{"formula": "orthorhombic La2RuRh4B4", "sg": "#69", "xc": "r2SCAN meta-GGA", "bulk modulus [GPa]": 191}
{"formula": "rhombohedral Lu6WO12", "sg": "#148", "case": "temperature: 300", "xc": "r2SCAN meta-GGA", "c-axis lattice thermal conductivity at room temperature from the Boltzmann transport equation with r2SCAN [W/m·K]": 4.85}
{"formula": "dhcp Pr", "sg": "P63/mmc", "case": "(20-21) surface", "measured": "Pr (P63/mmc): work function = 2.7 eV (value at 0 K)", "xc": "r2SCAN meta-GGA", "WF [eV]": 3.05}
{"formula": "Hg3P8", "sg": "P-3m1", "xc": "HSE06, on the structure from r2SCAN+D4", "ε_∞ (HSE06)": 8.29}
{"formula": "(001) tetragonal Nb2Te surface", "sg": "#129", "xc": "r2SCAN+rVV10", "specific surface energy [J m⁻²]": 0.26}
{"formula": "tetragonal WGe2", "sg": "#139", "measured": "density = 12.1 g/cm³ (MoSi2 type, X-ray density, Ge-rich limit of homogeneity range, X-ray powder diffraction)", "xc": "r2SCAN meta-GGA", "ρ [g/cm3]": 12.10, "formation energy with respect to competing phases [meV atom⁻¹]": 127, "atomisation energy per atom [eV atom⁻¹]": 5.12, "density of states at the Fermi level [per eV per atom]": 0.19}
{"formula": "MgCdO2", "sg": "R-3m", "xc": "AMSET without the carriers' screening of phonons (r2SCAN's bands fitted to HSE06's, with spin-orbit coupling)", "polar optical phonon (POP) fraction of intrinsic electron scattering at 900 K [%]": 99, "AMSET n-type PF_best/PF_worst at 900 K and the optimal doping for the best axis": 1.2, "(S²σ)_max along the best-performing axis (n-type, T = 900 K, AMSET) [μW/(cm K²)]": 2.8, "n-type electrical conductivity from AMSET at a carrier density of 10¹⁹ cm⁻³ and T = 900 K [S/cm]": 26, "AMSET-calculated mobility at 900 K for an electron concentration of 10¹⁹ cm⁻³ [cm²/(V s)]": 16}
{"formula": "(10-13) trigonal Y3As2Te surface", "sg": "#164", "xc": "r2SCAN meta-GGA", "WF [eV]": 3.37}
{"formula": "triclinic ZnNi3B4O10", "sg": "#1", "xc": "r2SCAN+U, with HSE06's ε∞", "ε(0)": 8.0}
{"formula": "monoclinic Ba2SrSb2", "sg": "#14", "xc": "r2SCAN+rVV10", "formation energy from the elements [eV atom⁻¹]": -1.24}
{"formula": "chalcopyrite BeSnAs2", "xc": "r2SCAN+rVV10", "κ_L along a at room temperature (BTE, r2SCAN) [W/m·K]": 26.31, "b-axis κ_l at room temperature obtained by solving the BTE with the r²SCAN functional [W/m·K]": 26.31, "c-axis lattice thermal conductivity at room temperature from the Boltzmann transport equation with r2SCAN [W/m·K]": 22.74, "phonon MFP at 50% of cumulative κ_L at room temperature from the Boltzmann transport equation with r2SCAN [nm]": 244.0, "direction-averaged phonon thermal conductivity of the isotopically pure crystal at room temperature from the Boltzmann transport equation with r2SCAN [W/m·K]": 26.83, "τ_4ph⁻¹/τ_tot⁻¹ for heat-carrying modes (r2SCAN-BTE, T = 300 K) [%]": 7.7}
{"formula": "tetragonal SrIn3Ga", "sg": "#107", "xc": "r2SCAN meta-GGA", "ρ [g/cm3]": 6.20, "formation energy with respect to competing phases [meV atom⁻¹]": 8, "atomisation energy per atom [eV atom⁻¹]": 2.78, "density of states at the Fermi level [per eV per atom]": 0.19}
{"formula": "CsPrS2", "sg": "R-3m", "xc": "r2SCAN meta-GGA", "formation energy from the elements [eV atom⁻¹]": -2.10}
{"formula": "CdI2-type GeI2", "sg": "#164", "xc": "a thermal average over PBEsol's bands (fitted to HSE06's, with spin-orbit coupling)", "valence-band conductivity effective mass based on HSE06 bands [m_e]": 1.009}
{"formula": "tetragonal MgCdGa4S8", "sg": "#81", "xc": "r2SCANh", "calculated E_g^dir [eV]": 3.63, "calculated SOC-corrected band gap [eV]": 3.61, "ρ [g/cm3]": 3.55, "formation energy with respect to competing phases [meV atom⁻¹]": 4}
{"formula": "(041) orthorhombic CaRhSn2 surface", "sg": "#63", "xc": "r2SCAN meta-GGA", "WF [eV]": 3.68}
{"formula": "HgTeSe2", "sg": "P42/mmc", "xc": "rev-vdW-DF2", "V/N [Å³ per atom]": 31.9}
{"formula": "CaO", "measured": "thermal conductivity = 14 W/(m K) (ceramic, pore-free)", "xc": "Boltzmann equation in r2SCAN+rVV10", "proportion of κ_L due to wave-like phonon tunnelling at room temperature (Boltzmann equation, r2SCAN) [%]": 0.49, "lattice thermal conductivity anisotropy ratio κ_max/κ_min at room temperature (BTE, r2SCAN)": 1.00, "r2SCAN BTE phonon thermal conductivity κ_ph in the direction of poorest heat conduction at room temperature [W/m·K]": 31.82, "r2SCAN BTE mode-averaged phonon linewidth normalized by frequency at room temperature [%]": 1.35, "lattice thermal conductivity (κ_xx + κ_yy + κ_zz)/3 at room temperature (r2SCAN, BTE) [W/m·K]": 31.82, "average lattice thermal conductivity at room temperature for a grain size of 20 nm (r2SCAN+rVV10) [W/m·K]": 11.07}
{"formula": "Na2Y2O(BO3)2", "sg": "P21/c", "case": "(001) surface", "xc": "r2SCAN meta-GGA", "specific surface energy [J m⁻²]": 0.99}
{"formula": "Bi2W2O9", "sg": "Pbcn", "xc": "r2SCANh", "ε(0)": 41.1}
{"formula": "(21-31) hexagonal ThRhGa surface", "sg": "#189", "xc": "r2SCAN meta-GGA", "specific surface energy [J m⁻²]": 1.41}
{"formula": "rhombohedral V7Co6", "sg": "#166", "xc": "Meep, on r2SCAN", "extinction ratio of the wire grid at 193 nm [dB]": 11.9, "TM transmittance of the wire-grid polarizer at 193 nm [%]": 31}
{"formula": "trigonal Rh7Pt2", "sg": "#162", "xc": "r2SCAN, from the optical spectrum", "Drude plasma energy ħω_p [eV]": 8.20}
{"formula": "BiIrS", "sg": "P213", "xc": "r2SCAN's bands fitted to HSE06's (with spin-orbit coupling)", "SOC-included HSE06 gap of the input bands [eV]": 1.20}
{"formula": "trigonal HfTaFe4", "sg": "#164", "xc": "r2SCAN meta-GGA", "formation energy from the elements [eV atom⁻¹]": -0.16}
{"formula": "NdAlGe", "sg": "I41md", "xc": "Boltzmann equation in the hybrid HSE06", "remark": "without scattering by electrons; metallic, and in good metals electrons carry most of the heat; the lattice part leaves out scattering by electrons, so may be too high", "κ_L,max/κ_L,min at room temperature (HSE06, BTE)": 1.16, "HSE06 Boltzmann-transport lattice thermal conductivity κ_l along the poorest-conducting direction at room temperature [W/m·K]": 6.27, "average κ_L at room temperature (HSE06, BTE) [W/m·K]": 6.92}
{"formula": "Ag4HgGe2S7", "sg": "Cc", "xc": "HSE06 hybrid DFT", "calculated E_g^dir [eV]": 1.68}
{"formula": "9R-BaGeO3", "sg": "R-3m", "xc": "HSE06 hybrid DFT", "calculated bandgap [eV]": 3.76}
{"formula": "kesterite-type Cu2ZnGeS4", "case": "gap: own, wavelength: 589, thickness: 500", "measured": "Cu2ZnGeS4 (phase not stated): electronic permittivity = 6.3 (Sellmeier extrapolation to infinite wavelength, spectroscopic ellipsometry)", "xc": "r2SCAN with independent particles and r2SCANh's gap", "polarization anisotropy of the absorption onset [eV]": 0.09, "optical absorption coefficient α at 589 nm [per μm]": 3.36, "maximum theoretical power conversion efficiency (PCE) of a solar absorber layer 500 nm thick [%]": 23.9, "IPA optical dielectric constant": 7.23}
{"formula": "Hf2TaB6", "sg": "P6/mmm", "case": "(10-11) surface", "xc": "r2SCAN meta-GGA", "specific surface energy [J m⁻²]": 3.07}
{"formula": "tetragonal BiScO4", "sg": "#109", "xc": "r2SCANh", "remark": "without LO-TO splitting", "highest phonon wavenumber at q = 0 (without LO–TO splitting) [cm⁻¹]": 705}
{"formula": "tetragonal LaCoN3", "sg": "#100", "xc": "r2SCAN meta-GGA", "calculated bandgap [eV]": 0.00}